First-principles data

crystal & symmetry & method & electron effective mass m* [m₀] \\
\hline
Ag$_2$Mg$_3$Br$_8$ & #12 & r2SCAN+rVV10 & 0.34 \\
K$_3$PaTa$_2$O$_9$ & #164 & r2SCAN meta-GGA & 1.80 \\
FrTa(AsO$_4$)$_2$ & #12 & r2SCAN meta-GGA & 1.10 \\
PbInBrF$_2$ & #11 & r2SCAN+rVV10 & 0.95 \\
Li2Fe2Cl7 & C2/m & r2SCAN+U+rVV10 & 3.30 \\
Ba3Sn2VO9 & C2/m & r2SCAN+U & 5.80 \\
RaGa2Te4 & I422 & r2SCAN+rVV10 & 0.26 \\
C$_{12}$H$_{24}$N$_3$O$_{12}$Sm & #146 & r2SCAN+rVV10 & 9.70 \\
Hf$_2$(AsO$_4$)$_2$(SO$_4$) & #9 & r2SCAN meta-GGA & 1.50 \\
GaAl(BO3)2 & R-3 & r2SCAN meta-GGA & 0.85 \\
Li$_4$AgCrCl$_8$ & #65 & r2SCAN+U & 4.60 \\
CaPbMn$_2$F$_8$ & #65 & r2SCAN+U & 1.10 \\
CsZnH$_3$ & #14 & r2SCAN meta-GGA & 0.63 \\
Ta$_2$Ir$_2$SnGe & #6 & r2SCAN meta-GGA & 0.32 \\
Cs$_3$Au$_2$F & #63 & r2SCAN meta-GGA & 0.71 \\
BaAl$_2$P$_2$ & #11 & r2SCAN meta-GGA & 0.40 \\
Sr$_2$TiWO$_6$ & #2 & r2SCAN+U & 0.64 \\
K2CaEuSb2 & P-4m2 & r2SCAN+rVV10 & 0.75 \\
GdYBr3 & C2/m & r2SCAN+rVV10 & 1.60 \\
BaTi4N6 & Cmcm & r2SCAN meta-GGA & 1.30 \\
K$_2$TlRhCl$_6$ & #148 & r2SCAN+rVV10 & 0.76 \\
K$_2$Si$_4$O$_9$ & #176 & r2SCAN meta-GGA & 0.47 \\
TiZnCs$_{2}$S$_{4}$ & Fddd & r2SCAN+rVV10 & 2.30 \\
SnSO$_4$ & #62 & r2SCAN+rVV10 & 0.88 \\
Ag$_5$SbS$_4$ & #71 & r2SCAN meta-GGA & 0.32 \\
GeV$_4$S$_8$ & #216 & r2SCAN meta-GGA & 0.93 \\
C$_6$H$_8$B$_2$O$_4$ & #2 & r2SCAN+rVV10 & 1.40 \\
NaBaHgAs & F-43m & r2SCAN+rVV10 & 0.21 \\
RbSbO2 & C2/c & r2SCAN meta-GGA & 0.94 \\
LiMn(PO$_4$)$_2$ & #2 & r2SCAN+U & 3.60 \\
C$_4$N$_4$S$_4$Cl$_2$ & #61 & r2SCAN+rVV10 & 1.90 \\
RbCaAsO$_4$ & #63 & r2SCAN meta-GGA & 0.47 \\